{"formula": "N6 Sr1 Ti4", "sg": "Cmcm", "xc": "hybrid DFT (HSE06)", "theoretical minimum direct band gap [eV]": 1.39, "theoretical band gap including spin-orbit coupling [eV]": 1.16}
{"formula": "Rh1 Sn1 Ta1", "sg": "F-43m", "xc": "hybrid DFT (HSE06)", "theoretical minimum direct band gap [eV]": 2.09, "theoretical band gap including spin-orbit coupling [eV]": 1.45, "theoretical Eg^dir (with SOC) [eV]": 1.79}
{"formula": "At2 Cl1 Gd1", "sg": "C2/m", "xc": "hybrid DFT (HSE06)", "theoretical minimum direct band gap [eV]": 3.34, "theoretical band gap including spin-orbit coupling [eV]": 2.57}
{"formula": "C8H6MoO3", "sg": "P21/c", "xc": "hybrid DFT (HSE06)", "theoretical minimum direct band gap [eV]": 4.48, "theoretical band gap including spin-orbit coupling [eV]": 4.47}